| compound | system | functional | remark | vertical level above valence band of InP (charge 0 to -1) [eV] | relaxation energy after the vertical transition (charge 0 to -1) [eV] | vertical level above valence band of InP (charge -1 to 0) [eV] | relaxation energy after the vertical transition (charge -1 to 0) [eV] | mass-weighted displacement ΔQ between the charge states (0/-1) [amu^½ Å] |
|---|---|---|---|---|---|---|---|---|
| a P vacancy near the interface of HfO2 on In-terminated InP(001) | 4.9 Å into the InP from interface 2, the lower cation-terminated (001) face of InP against HfO2, at a site bonded to 4 In | HSE | one site in one model; a metastable level; this method missed its lab check; includes rebonding | 1.27 | 0.55 | 0.31 | 0.41 | 7.3 |